{"compound": "β-Si3N4(0001) with 6.0 F and 6.0 NH per nm²", "system": "C atom (in C2H5; bonded to 2 H and C, and to Si of the surface) of reacted AlEt3 (split into C4H10AlF (with F from the slab, on F) and C2H5 (on Si)), coverage 0.67 per nm²", "method": "HSE06 ΔSCF on r2SCAN+rVV10 geometries", "remark": "its lab check passed, but had no case like this; other products may be lower", "E_B(C 1s) (adsorbate-free surface E_vac = 0, calibrated to one experimental line) [eV]": 289.42}
{"compound": "amorphous SiO2 with 4.1 OH per nm²", "system": "C atom (in CH4Si; bonded to 3 H and Si) of the adsorbed product of the step O-H* + O-SiH2Me* → (O)2SiHMe* + H2 (earlier: SiH3Me binds at O-H and loses H as H2), coverage 0.69 per nm²", "method": "PBEsol ΔSCF on r2SCAN+rVV10 geometries", "remark": "its lab check passed, but had no case like this; one small patch, and a learned potential made the glass; the surface is metastable, as it has a lower form; the product may have lower forms", "E_B(C 1s) (adsorbate-free surface E_vac = 0, calibrated to one experimental line) [eV]": 290.35}
{"compound": "hydroxylated anatase TiO2(001) surface (4.7 terminal OH/nm²)", "system": "C atom (in C5H5Mg; bonded to H, 2 C and Mg; one of 5 alike) of the adsorbed product of the step O-H* + MgCp2 → O-Mg(C5H5)* + CpH, areal coverage of 0.78 per square nanometer", "method": "HSE06 ΔSCF on r2SCAN+rVV10 geometries", "remark": "its lab check passed, but had no case like this; the real surface's full reconstruction is left out; the product may have lower forms", "E_B(C 1s) (adsorbate-free surface E_vac = 0, calibrated to one experimental line) [eV]": 288.74}
{"compound": "pristine Cu(111)", "system": "C atom (in CH3; bonded to 3 H, and to Cu of the surface) of the adsorbed product of the step AlMe* → Al* + Me* (earlier: AlMe3 monomer dissociates at its bond to Me, then the fragment gives Me to the face), areal coverage of 1.14 per square nanometer", "method": "RPBE ΔSCF on r2SCAN+rVV10 geometries", "remark": "its lab check passed, but had no case like this; the product may have lower forms", "C 1s binding energy (referenced to the Fermi level, calibrated to one measured line) [eV]": 282.67}
{"compound": "fluorinated (-111) face of monoclinic-phase HfO2 carrying 18.3 fluorine atoms per square nanometer", "system": "C atom (bonded to 2 H, C and Al; one of 2 alike) of intact adsorbed AlEt3, areal coverage of 0.76 per square nanometer", "method": "PBEsol ΔSCF on r2SCAN+rVV10 geometries", "remark": "its lab check passed, but had no case like this; the surface is metastable, as it has a lower form; partly dissociated, with a bond stretched by over 18%; a bond of the surface opens", "E_B(C 1s) (adsorbate-free surface E_vac = 0, calibrated to one experimental line) [eV]": 289.58}
{"compound": "pristine Al(111)", "system": "C atom (bonded to 3 H and C; one of 2 alike) of intact adsorbed iPrOH, areal coverage of 0.91 per square nanometer", "method": "r2SCAN ΔSCF on r2SCAN+rVV10 geometries", "remark": "its lab check passed, but had no case like this; the hole is probably overscreened in this small cell; a charge-transfer final state, so the main line may lie higher", "C 1s binding energy (referenced to the Fermi level, calibrated to one measured line) [eV]": 286.27}
{"compound": "(-111)-oriented monoclinic ZrO2 after surface hydroxylation (4.5 × 10¹⁴ OH/cm² in bridging sites)", "system": "C atom (bonded to O and Ru; one of 2 alike) of intact adsorbed RuCpEt(CO)2, areal coverage of 0.75 per square nanometer", "method": "HSE06 ΔSCF on r2SCAN+rVV10 geometries", "remark": "its lab check passed, but had no case like this", "E_B(C 1s) (adsorbate-free surface E_vac = 0, calibrated to one experimental line) [eV]": 292.84}
{"compound": "pristine Pt(111)", "system": "C atom (in CH3; bonded to 3 H, and to Pt of the surface; one of 2 alike) of reacted GaMe3 (split into CH3Ga (on Pt) and 2 × CH3 (on Pt)), areal coverage of 0.94 per square nanometer", "method": "r2SCAN ΔSCF on r2SCAN+rVV10 geometries", "remark": "its lab check passed, but had no case like this; other products may be lower", "C 1s binding energy (referenced to the Fermi level, calibrated to one measured line) [eV]": 282.97}